Simulation summary

- tetragonal (P42/nmc) HfO2 doped with 3.12 at.% Ti (cation basis), σ = 0, single SQS configuration, Hf31TiO64: HSE (remark: the same calculation in r2SCAN+rVV10 missed its lab check; functionals disagree widely) mean static permittivity (at fixed strain) 78.2, lowest principal static permittivity (at fixed strain) 17.6, middle principal static permittivity (at fixed strain) 108.4, highest principal static permittivity (at fixed strain) 108.4
- initially clean buckled-dimer Si(100)-p(2×2) with 10.2 Cl atoms added per nm², one impact of a neutral 25 eV Ar atom, incident along the normal, aimed at a point 0.1 Å from the highest atom, which is Cl, on a line that passes 0.10 Å from Cl 1.0 Å above the top and 1.68 Å from Si at the top, slab at 0 K, at the moment of the greatest force on the projectile: PBEsol on r2SCAN geometries (remark: not checked against measurements; one trajectory, not a mean) potential energy (relative to the slab at rest and the projectile far away) 11.79 eV
- am-InGaZnO4, Zn atom (bonded to 5 O; 3.00 Å from the defect) at interstitial H (charge -1; as H on metal; nearest metals In at 1.8 Å, In at 2.0 Å, Ga at 2.7 Å, Zn at 2.7 Å and Zn at 3.0 Å): r²SCAN (remark: not checked against measurements; a learned potential made the glass; usually not the lowest form at this charge; includes a lasting rearrangement of the glass; without the cell's charged background, about 0.2 eV higher per unit of positive charge; with the core hole its sign may differ) initial-state Zn 1s binding-energy shift (relative to its element's mean in the defect-free film) -0.48 eV, initial-state Zn 1s binding-energy shift (relative to the same atom without the defect) 0.02 eV
- OH-terminated m-HfO2(001) (7.6 bridging OH nm⁻²), surface Hf atom (bonded to 6 O, and to O of the adsorbate; 1.1 Å below the adsorbate-free surface's top heavy atom) beside reacted acetic acid (split into C2H3O2 (on Hf) and H (on O)), areal coverage of 0.95 per square nanometer: HSE06 ΔSCF on r2SCAN+rVV10 geometries (remark: its lab check passed, but had no case like this; its calibration, in a metal, may not carry over; other products may be lower; less sure for a transition metal in a compound) core-level Hf 4f7/2 binding energy (from the vacuum level of the adsorbate-free surface, calibrated to one measured line) 21.79 eV
- In single atom on a free-standing 1H-MoSe2 monolayer with a single O-for-Se substitution in the top Se layer, landing site when arriving from above: r2SCAN+rVV10 (remark: this method missed its lab check) height above the sheet's mid-plane 3.28 Å
- interfacial Ti at coincident Mo(001)/TiN(001), one solute atom per 0.79 nm², with TiN strained -0.7% and -0.7% to fit a 8:9 surface-cell match at 45° rotation: RPBE (remark: the same calculation in r2SCAN missed its lab check; an idealized interface, with no sites tried inside the TiN) Rice-Wang change in the work of separation per solute atom (negative if embrittling) (solute on the Mo fracture surface) 0.00 eV
- second intermediate in the aqueous cleavage of the Si-N bond of Si(OH)3-NHSiH3 (a cluster model of silicon nitride) by H2O2 (keeping its O-O bond), 3 further explicit waters, etchant at 1 mol/L, associative path; at this point: adduct: B3LYP-D4/C-PCM Si-N distance (bond to the leaving group) 1.986 Å
- antiparallel bilayer of SnSe2 on HfSe2 in AbC CbA stacking, site letters run upward, cations lowercase and anions uppercase, layers constrained to equal in-plane lattice constants: rev-vdW-DF2 (remark: not checked against measurements; sensitive to the choice of valence shells) energy relative to AbC AcB stacking 77.24 meV per unit cell, interlayer spacing between the facing atomic planes 3.655 Å
- normal-density amorphous SiO2 generated by bond switching, one He atom: transition-state theory on r2SCAN+rVV10 (remark: this method missed its lab check on average over such films; the glass is a bond-switching model; uncertain by an order of magnitude or more; this model of silica is too open, and so too permeable) log10 of the permeability in mol/(m s Pa) (dilute gas, 25 °C, median over 5 cells) -14.9, log10 of the permeability in mol/(m s Pa) (dilute gas, 200 °C, median over 5 cells) -14.2, log10 of the permeability in mol/(m s Pa) (dilute gas, 400 °C, median over 5 cells) -13.8, log10 of the permeability in mol/(m s Pa) (dilute gas, 900 °C, median over 5 cells) -13.4
- Cu-Cu contact between fcc (111) faces with interfacial N at 3 at/nm², bottom-to-top order, close-packed directions parallel, both leads aligned: r²SCAN (remark: this method missed its lab check; an idealized interface) work of separation (at the weakest cut) 2.88 J/m²
- 4H-silicon carbide, substitutional Pt on the Si site, 4H, Si(h) site, q = +2: GGA-PBEsol (remark: from a small supercell, whose images affect the defect strongly) distance from Pt to C (the 3 nearest C) 1.99 Å, stretching force constant between Pt and C (the 3 nearest C) 10.2 eV/Å², distance from Pt to C (the 4th nearest C) 2.01 Å, stretching force constant between Pt and C (the 4th nearest C) 9.6 eV/Å²
- CH3Cl/Ru(0001) adsorption system: optB88-vdW//rev-vdW-DF2 (remark: the same calculation in rev-vdW-DF2 missed its lab check) adsorption energy (negative if bound) -0.68 eV, formation energy (against CH4(g), HCl(g) and H2(g)) 0.15 eV
- F_O defect in a-In-Ga-O (In/Ga = 3/1), oxygen position formerly bound to gallium (1.97 Å) and indium (2.12, 2.19, 2.32 Å), electron chemical potential at the CBM, atomic references ½F2 and ½O2: HSE06 (relaxed in HSE06) (remark: a learned potential made the glass; not checked against measurements; one site in one model) formation energy (charge +1) -1.57 eV, formation energy (charge -1) 0.75 eV
- H-passivated Ge0.875Sn0.125(001)-2×1, except at the reaction site, pseudomorphic to Ge with −1.9% in-plane strain, reaction Cl* + H* → HCl(g) (recombinative desorption) at the two atoms of one dimer (Ge-Cl and Ge-H), 2.56 nm² slab cell: rev-vdW-DF2//r2SCAN+rVV10 (remark: r2SCAN+rVV10 missed its lab check on barriers; one random arrangement of the alloy) activation barrier 1.44 eV, reverse barrier (from the adsorbed products) 0.05 eV, overall barrier (largest rise from any state to a later one, desorption included) 1.55 eV
- the reaction 1/2 [RhCl(CO)2]2(g) + 3/2 H2O2(g) → Rh(s) + 2 CO2(g) + HCl(g) + H2O(g): ωB97M-V with measured sublimation enthalpies (remark: this method missed its lab check) reaction enthalpy at 298 K -5.67 eV
- the gas-phase ion-pair formation e⁻ + SiMe(NCO) → SiMe⁺ + NCO⁻ + e⁻: B2GP-PLYP-D3(BJ)//ωB97X-D3(BJ) (remark: not checked against measurements) thermochemical threshold energy at 0 K 8.26 eV
- clean NiSi(010) (Pnma setting, b the shortest axis), Cl atom (bonded to Si of the surface) of reacted MoOCl4 (split into Cl3MoO (on Ni and Si) and Cl (on Si)), areal coverage of 0.89 per square nanometer: r2SCAN+rVV10 (remark: the thin slab distorts; the surface is metastable, as it has a lower form; other products may be lower) bond length Cl-Si (to the surface) 2.08 Å, height above the adsorbate-free surface's top heavy atom 2.0 Å
- 2H-molybdenum diselenide (space group No. 194), substitutional N on the Se site, each chemical potential set to the energy per atom of the pure element: HSE (remark: not checked against measurements) formation energy with Fermi level in mid gap 1.61 eV, most stable charge with Fermi level in mid gap -1 e, formation energy with Fermi level at valence band top (charge 0) 1.85 eV, formation energy with Fermi level at valence band top (charge -1) 2.32 eV
- In in place of one Ti atom 4.7 Å below the Si-terminated C54-TiSi2(111) surface, axes a < b < c: BEEF-vdW on rescaled rev-vdW-DF2 geometries (remark: the same calculation in rev-vdW-DF2 missed its lab check on pure metals; the clean surface is partly reconstructed) substitution energy (In taken from gaseous InH3 minus 3/2 H2, Ti returned to solid Ti) 2.38 eV
- iridium (space group No. 225), substitutional Pd on the Ir site at the maximum of the generalized stacking fault energy (GSFE) curve for 1/6[11-2] slip on the (111) plane: RPBE on r2SCAN geometries (remark: not checked against measurements) segregation energy (on the site nearest the fault plane, negative if bound) -0.199 eV
- an isolated pair of neutral He and Mg atoms, lowest electronic state found, spin-unrestricted: scalar-relativistic r2SCAN expectation value of S² (1.2 Å apart) 0.00, expectation value of S² (1.3 Å apart) 0.00, expectation value of S² (1.4 Å apart) 0.00, expectation value of S² (1.5 Å apart) 0.00, expectation value of S² (1.6 Å apart) 0.00, expectation value of S² (1.8 Å apart) 0.00
- Hf(NEt2)4 adsorbed on bare Mo(110), adsorbed as the whole molecule, 0.65 per square nanometre: rev-vdW-DF2 shortest bond from adsorbate N to surface Mo 2.32 Å
- oxidative addition reaction Ru(C6H6) + CH3CH2I → Ru(C2H5)(C6H6)I in the gas phase: r2SCAN-D4//ωB97X-D3(BJ) (ωB97X-V for some structures) (remark: the same calculation in ωB97M-V missed its lab check on transition metals' reaction enthalpies) reaction enthalpy at 298 K -315.3 kJ/mol
- am-Ga2O3, O atom (bonded to 3 Ga; 3.47 Å from the defect) at interstitial H (charge -1; as a hydroxyl; nearest metals Ga at 2.6 Å, Ga at 2.6 Å, Ga at 2.8 Å, Ga at 2.8 Å and Ga at 2.9 Å): LAK on r2SCAN geometries (remark: such values missed their lab check; a learned potential made the glass; metals trap two of the electrons, and in HSE06 such forms are almost never as stable as charge +1) quadrupole coupling C_Q of ¹⁷O 5.45 MHz